| formula | symmetry | case | expt. | functional | remark | result |
|---|---|---|---|---|---|---|
| Sc6O5 | C2/m, No. 12 | - | - | r²SCAN | - | DOS within ~0.4 eV of EF 0.482 states/eV per atom |
| SrCaAg2O4 | P-1, No. 2 | - | - | SevenNet-l3i5 (machine-learned potential) | - | incompressibility 79 GPa |
| TiVC (110) | I-42d, No. 122 | 4.8 Å thick layer | - | r²SCAN | doubtful: the cells may be in different spin or electronic states, so their differences needn't come from the stated change | E_surf 3.0 J m⁻² |
| ScHCl | R-3m, No. 166 | Lu incorporated on the Sc sublattice, 1 out of 8 | - | PET-OMAD-S (machine-learned potential) | doubtful: it includes the strain energy of another functional's geometry | substitutional energy 0.4 eV |
| geikielite (magnesium titanium trioxide) | R-3, No. 148 | Er incorporated on the Ti sublattice, 1 out of 8 | - | AK13 | - | total magnetic moment per cell 4 Bohr magnetons; largest atomic spin magnetic moment 3.112 Bohr magnetons |
| fcc gold (0001) | - | 9.8 Å thick layer | Au (Fm-3m): mean surface energy 1.4 J/m² (solid-vapor) | TM | doubtful: it includes the strain energy of another functional's geometry | E_surf 1.2 J m⁻² |
| TaNbPd (100) | P4/nmm, No. 129 | 4.9 Å thick layer | - | SCAN+rVV10 | doubtful: it includes the strain energy of another functional's geometry | E_surf 2.8 J m⁻² |
| Sr2Zn2Sb2O | P63/mmc | B substituting for Zn, 1 in 12 | - | PET-OMat-S (machine-learned potential) | - | substitutional energy 1.2 eV |
| Sc2PAs | R-3m | Sb substituting for P, 1 in 13 | - | r2SCAN+rVV10+SOC | - | DOS within ~0.4 eV of EF 0.130 states/eV per atom |
| aluminium antimonide (AlSb) | F-43m, No. 216 | Hf incorporated on the Al sublattice, 1 out of 27 | undoped AlSb (sphalerite, F-43m): band gap 1.6 eV (298 K) | HSE06+SOC | - | theoretical widest DOS gap near the Fermi level EF 0.762 eV; total magnetic moment per cell 0.996 Bohr magnetons; largest atomic spin magnetic moment 0.490 Bohr magnetons; maximum on-site orbital magnetic moment (absolute value) 0.133 Bohr magnetons |
| Mg5Ag2Zn | Pbam, No. 55 | neutral Zn vacancy defect, 32-atom simulation cell | - | r2SCAN+rVV10 | - | DOS within ~0.4 eV of EF 0.289 states/eV per atom |
| Y2Ni3Cu (10-10) | P6_3/mmc, No. 194 | 13.2 Å thick layer | - | r²SCAN | - | E_surf 1.4 J m⁻² |
| Ru2RhCoAl4 | R-3m, No. 166 | - | - | r2SCAN+rVV10 | - | DOS within ~0.4 eV of EF 0.409 states/eV per atom |
| Nb5S4 | I4/m, No. 87 | - | - | PET-MAD-S 1.6 (machine-learned potential) | - | ΔEf -1.0 eV atom⁻¹ |
| W5MoN6 | P3m1, No. 156 | neutral W vacancy defect (site 5 of 5), 48-atom simulation cell | - | HSE03 | - | DOS within ~0.4 eV of EF 0.521 states/eV per atom |
| Ba2PtSi | Amm2, No. 38 | Ge incorporated on the Si sublattice, 1 out of 8 | - | r2SCAN+SOC | - | DOS within ~0.4 eV of EF 0.576 states/eV per atom |